HSE06+D3(BJ) predicts that a sheet of Ta3Te2 in I4/mmm (2 layers) has a density of states within about 0.2 eV of the Fermi level of 0.408 states/eV per atom. HSE12s gives the (11-20) surface of CoPt3 in R-3m (6.8 Å film) a density of states within about 0.2 eV of the Fermi level of 0.407 states/eV per atom, a spin polarisation near the Fermi level of -23.79 % and a largest spin moment on one atom of 2.619 μB. DFT-HSE06 predicts that the (110) surface of La2InGa in P4/mmm (5.4 Å film) (remark: doubtful) has a density of states within about 0.2 eV of the Fermi level of 0.490 states/eV per atom. HSE12s predicts that the (11-20) surface of Fe2PtNi in R-3m (7.8 Å film) has a density of states within about 0.2 eV of the Fermi level of 0.244 states/eV per atom, a spin polarisation near the Fermi level of -13.74 % and a largest spin moment on one atom of 3.506 μB. DFT-HSE06 gives TaCu2(11-20) in P6/mmm (8.4 Å film) a density of states within about 0.2 eV of the Fermi level of 0.682 states/eV per atom. DFT-PBEsol predicts that WMo4Ge10(001) in Fmmm (11.7 Å film) has a density of states within about 0.2 eV of the Fermi level of 0.662 states/eV per atom. N12 gives ScZr7 in Immm a density of states within about 0.2 eV of the Fermi level of 0.839 states/eV per atom. HISS gives Y5SnSe4 in I4/m a density of states within about 0.2 eV of the Fermi level of 0.370 states/eV per atom. DFT-PBEsol predicts that a (110) film of Y2CuGa (about 7 Å thick, with In for the outermost Ga) (remark: doubtful) has a density of states within about 0.2 eV of the Fermi level of 0.666 states/eV per atom. DFT-HSE06 predicts that Mn2AuN(11-20) in R-3m (7.2 Å film) has a density of states within about 0.2 eV of the Fermi level of 0.284 states/eV per atom, a spin polarisation near the Fermi level of -2.81 % and a largest spin moment on one atom of 3.548 μB. DFT-HSE06 gives the (001) surface of LaPb in I41/amd (11.0 Å film) a density of states within about 0.2 eV of the Fermi level of 0.614 states/eV per atom. DFT-r2SCAN predicts that MnAu2Ga in Fm-3m has a density of states within about 0.2 eV of the Fermi level of 0.364 states/eV per atom, a mean Fermi velocity of 9.215 10⁵ m/s, a spin polarisation near the Fermi level of -24.15 %, a shear modulus (Hill average) of 13.13 GPa, a Young's modulus (Hill average) of 37.98 GPa and an elastic constant C11 of 119.3 GPa. MS1 gives a sheet of Zr2TaTe6 in C2/m (1 layer) a density of states within about 0.2 eV of the Fermi level of 0.465 states/eV per atom. HISS predicts that Co2PdNi(11-20) in P-6m2 (6.4 Å film) (remark: doubtful: the cells may be in different spin or electronic states, so their differences needn't come from the stated change) has a density of states within about 0.2 eV of the Fermi level of 0.168 states/eV per atom, a spin polarisation near the Fermi level of 25.05 % and a largest spin moment on one atom of 2.318 μB. DFT (LDA) predicts that HfNiP(11-20) in P63/mmc (7.4 Å film) has a density of states within about 0.2 eV of the Fermi level of 0.663 states/eV per atom. WC predicts that the (110) surface of Ti2RuRh in Fm-3m (10.8 Å film) has a density of states within about 0.2 eV of the Fermi level of 0.691 states/eV per atom.